Calculated properties

PET-OMAD-S (machine-learned potential) run on Sb4As2SeS2 [P-1], P-1 site ordering finished: bulk modulus = 20 GPa
DFT-r2SCAN run on Al4Nb2La [I4/mmm] finished: bulk modulus = 105 GPa
DFT-r2SCAN run on SnGe5N8 [F-43m], on the lattice of SnSi5N8 finished: bulk modulus = 430 GPa
DFT (LDA) run on ZnAl2Te4 [P-42m] finished: bulk modulus = 42 GPa
SevenNet-0 (machine-learned potential) run on RhRb2CsO4 [I-4m2] finished: bulk modulus = 27 GPa
MACE-MPA-0 (machine-learned potential) run on Ga6Al2Sc [P6/mmm] (remark: doubtful: it relaxed to a cell whose proportions differ from the given one's by over 8%) finished: bulk modulus = 64 GPa
PET-OMat-S (machine-learned potential) run on NbPt6Zn [Cmmm] finished: bulk modulus = 217 GPa
DFT-PBEsol run on TaNi2Zn3 [P4/mmm] finished: bulk modulus = 167 GPa